Simulation summary

| crystal | system | method | net magnetic moment μ [μB/atom] |
|---|---|---|---|
| LaCu2P2 | (10-11)-oriented film, film thickness ~12 Å, plane indexed on the ordered lattice, Gd replacing the outermost La atoms | r²SCAN | 0.71 |
| FeNi4 | (100)-oriented film, ≈7-Å-thick layer, film plane {211} in the underlying cubic frame, outermost Ni exchanged for Co | PBEsol | 1.30 |